First-principles data

Formula & Symmetry & System & Method & Metalens zone efficiency at 2000 nm [%] \\
\hline
SrZnO2 & Pnma & gap: HSE06, wavelength: 2000, pitch: 899, height: 1600 & Meep, on r2SCAN with the gap of HSE06 & 43.8 \\